Simulation summary

compound, system, functional, remark, total force on the impinging particle [eV/Å], distance r from the incident particle to the nearest Si atom [Å], projectile depth below the topmost host atom (negative if above) [Å], projectile KE [eV]
p(2×2) asymmetric-dimer model of clean Si(100), "one impact of a neutral 25 eV Ar atom, θ_i = 0° from the normal, aim point 0.1 Å off the topmost Si, impact parameter b = 0.10 Å (top Si) and 1.82 Å (Si, 1.4 Å deep), T_slab = 0 K, at peak projectile force F_max", r²SCAN molecular dynamics, "one trajectory, not a mean", 35.2, 1.53, -1.21, 8.02